Task: estimate the HSE06 result for CaBa5 (P-62m).
Answer: density of states within about 0.2 eV of the Fermi energy 1.162 states/eV per atom

Task: estimate the vdW-DF-C09 result for a (10-10) slab of In3PtIr2Mg3 (P-62m) (slab thickness = 6.6 Å) (remark: doubtful).
Answer: density of states within about 0.2 eV of the Fermi energy 0.537 states/eV per atom

Q: What does PBEsol give for Pt3Co7 (C2/m)?
A: The density of states within about 0.2 eV of the Fermi energy is 1.137 states/eV per atom, the spin polarisation in the vicinity of the Fermi level is -61.41 %, the isotropic shear modulus μ (Hill approximation) is 113.1 GPa, the VRH Young's modulus is 293.9 GPa, the maximum local spin moment is 1.774 μ_B and the νH is 0.299.

Q: What does HSE06 give for a (11-20) slab of Rh4Zr3Mg (R-3m) (slab thickness = 11.4 Å)?
A: The density of states within about 0.2 eV of the Fermi energy is 0.367 states/eV per atom.

Q: What does LDA give for a (0001) film of Co3Ti (about 8 Å thick, with manganese in place of the outermost titanium)?
A: The density of states within about 0.2 eV of the Fermi energy is 1.450 states/eV per atom, the spin polarisation in the vicinity of the Fermi level is -3.62 % and the maximum local spin moment is 1.616 μ_B.

Q: What does PBEsol give for the (110) surface of Ir2ZnGa (P4/mmm) (10.6 Å film) (remark: doubtful)?
A: The density of states within about 0.2 eV of the Fermi energy is 0.537 states/eV per atom.

Task: estimate the PBEsol result for the (010) surface of Ir2Rh3 (P21/m) (7.6 Å film).
Answer: density of states within about 0.2 eV of the Fermi energy 1.712 states/eV per atom

Task: estimate the HSE06 result for Ag2RhZr (I4/mmm).
Answer: density of states within about 0.2 eV of the Fermi energy 0.206 states/eV per atom and ⟨vF⟩ 7.961 10⁵ m/s

Q: What does PBEsol give for a (100) slab of Ga3Re (P4_2/mnm) (slab thickness = 16.2 Å)?
A: The density of states within about 0.2 eV of the Fermi energy is 0.490 states/eV per atom.

Task: estimate the HSE06 result for the (10-10) surface of Ta2Co3Si (P63/mmc) (4.2 Å film).
Answer: density of states within about 0.2 eV of the Fermi energy 0.604 states/eV per atom

Task: estimate the r²SCAN+SOC result for a (110) slab of PbYb (P4/mmm) (slab thickness = 10.0 Å) (remark: doubtful).
Answer: density of states within about 0.2 eV of the Fermi energy 3.581 states/eV per atom

Q: What does HSE06 give for PdIrHf2 (C2/m)?
A: The density of states within about 0.2 eV of the Fermi energy is 0.525 states/eV per atom.

Task: estimate the r²SCAN result for a (010) slab of NbZr3Hf (P-1) (slab thickness = 7.0 Å).
Answer: density of states within about 0.2 eV of the Fermi energy 1.204 states/eV per atom

Task: estimate the EV93 result for a (110) film of Mg3CaSr2 (≈9-Å-thick layer with the outermost Ca substituted by Na, indices in the ordered crystal's lattice basis).
Answer: density of states within about 0.2 eV of the Fermi energy 0.916 states/eV per atom

Q: What does PBEsol give for a (110) film of Y5RuCu4 (about 7 Å thick, with Au for the outermost Cu)?
A: The density of states within about 0.2 eV of the Fermi energy is 0.811 states/eV per atom.

Q: What does HSE06 give for a (100) film of Ni4Ir (roughly 8 Å in thickness, a {310} face of the cubic parent, outermost nickel substituted with platinum)?
A: The density of states within about 0.2 eV of the Fermi energy is 0.295 states/eV per atom, the spin polarisation in the vicinity of the Fermi level is -19.18 % and the maximum local spin moment is 1.241 μ_B.

Q: What does BEEF-vdW give for a (110) slab of AlRuMo (I4mm) (slab thickness = 4.2 Å)?
A: The density of states within about 0.2 eV of the Fermi energy is 0.876 states/eV per atom.

Q: What does HSE06 give for a (001) slab of AgBa4Ge (C2/c) (slab thickness = 9.2 Å)?
A: The density of states within about 0.2 eV of the Fermi energy is 0.727 states/eV per atom.

Q: What does BEEF-vdW give for a (100) slab of Ru2SrSiP (I4mm) (slab thickness = 4.1 Å)?
A: The density of states within about 0.2 eV of the Fermi energy is 0.702 states/eV per atom.

Task: estimate the SOGGA result for SnCa3 (P6_3/mmc).
Answer: density of states within about 0.2 eV of the Fermi energy 0.343 states/eV per atom

Task: estimate the SG4 result for anti-CdCl2-type diyttrium carbide (remark: doubtful: the average over energy may be far from the value at the Fermi level itself, and can even change the other way).
Answer: density of states within about 0.2 eV of the Fermi energy 0.923 states/eV per atom

Task: estimate the HSE06 result for a (010) slab of Al2GaAg3 (Pmmn) (slab thickness = 4.4 Å).
Answer: density of states within about 0.2 eV of the Fermi energy 0.386 states/eV per atom

Q: What does PBEsol give for a (010) slab of Zn5Pt6Mn (Cmmm) (slab thickness = 12.0 Å) (remark: not the ground state)?
A: The density of states within about 0.2 eV of the Fermi energy is 0.350 states/eV per atom, the spin polarisation in the vicinity of the Fermi level is -11.17 % and the maximum local spin moment is 3.688 μ_B.

Task: estimate the LDA result for AgPt2Sc4 (R-3m).
Answer: density of states within about 0.2 eV of the Fermi energy 0.852 states/eV per atom

Task: estimate the r²SCAN result for a (010) slab of Ni5Ti (Cmmm) (slab thickness = 10.5 Å).
Answer: density of states within about 0.2 eV of the Fermi energy 1.085 states/eV per atom

Q: What does LDA give for Ru3RhAl4 (I4/mmm)?
A: The density of states within about 0.2 eV of the Fermi energy is 0.577 states/eV per atom.

Q: What does WC give for a (11-20) slab of Cu5Ni (P-3m1) (slab thickness = 6.3 Å)?
A: The density of states within about 0.2 eV of the Fermi energy is 0.549 states/eV per atom, the spin polarisation in the vicinity of the Fermi level is -27.23 % and the maximum local spin moment is 0.499 μ_B.

Q: What does r²SCAN give for the (0001) surface of MgPd3Au3 (P63/m) (9.3 Å film)?
A: The density of states within about 0.2 eV of the Fermi energy is 0.252 states/eV per atom.

Task: estimate the r²SCAN result for a (001) slab of Zn2YGe2 (Cmcm) (slab thickness = 6.0 Å).
Answer: density of states within about 0.2 eV of the Fermi energy 0.482 states/eV per atom

Q: What does optPBE-vdW give for a (100) slab of Al3V5 (I-4m2) (slab thickness = 9.2 Å)?
A: The density of states within about 0.2 eV of the Fermi energy is 0.946 states/eV per atom.

Q: What does r²SCAN give for a (0001) slab of indium(III) telluride (In2Te3) (R-3c) (slab thickness = 13.3 Å)?
A: The density of states within about 0.2 eV of the Fermi energy is 0.367 states/eV per atom.

Task: estimate the HSE03+SOC result for the (11-20) surface of TiIrPt (P63/mmc) (8.7 Å film).
Answer: density of states within about 0.2 eV of the Fermi energy 0.445 states/eV per atom